PW91 gives PdRu3 (space group Pm-3m, no. 221) an electronic density of states near the Fermi level (within about 0.2 eV) of 1.169 states/eV per atom and a mean carrier speed at the Fermi energy of 5.191 10⁵ m/s.

optB88-vdW predicts that a sheet of InGaS2 (space group P63mc) (1 layer) has a harmonic mean of the directional hole effective masses of 3.590 m_e.

DFT (PBEsol) predicts that the (11-20) surface of TiNbN2 (space group P3m1) (6.4 Å film) has an electronic density of states near the Fermi level (within about 0.2 eV) of 0.597 states/eV per atom.

DFT (PBE) gives the C7Si(11-20) surface (space group P3m1, no. 156) (5.3 Å film) a theoretical band-gap energy of 0.00 eV.

PET-MAD-S 1.6 (machine-learned potential) predicts that the (001) surface of HfTiO4 (space group C2/m) (6.5 Å film) has a surface energy σ of 0.65 J m-2.

DFT (PBE) predicts that TiWCP (space group P-6m2) has an electronic density of states near the Fermi level (within about 0.4 eV) of 0.378 states/eV per atom.

DFT (PBEsol) predicts that GaAlNAs (space group P3m1, no. 156) (under -1% of biaxial strain in the (0001) plane (on the ordered crystal's own axes)) has an electronic density of states near the Fermi level (within about 0.4 eV) of 0.154 states/eV per atom.

r2SCAN meta-GGA gives the orthorhombic FeSe2(010) surface (11.6 Å film) (remark: doubtful) an E_vac − E_VBM of 5.06 eV.